Simulation summary

DFT (r2SCAN) predicts that monoclinic K2HfCl2F4 [C2/m, monoclinic] has a field gradient Vzz (F) of 2.69 ×10²¹ V/m² and a field gradient's asymmetry (F) of 0.80.

hybrid DFT (HSE06) predicts that Na2MgSiO4 [Pc] has a theoretical band gap of 5.64 eV.

DFT (r2SCAN) gives La5Au2Sn [I4/mcm] a net magnetic moment of 0.14 μB per atom.

DFT (r2SCAN) gives monoclinic Rh4Ge3Sb [Pm, monoclinic] a bulk modulus of 166 GPa.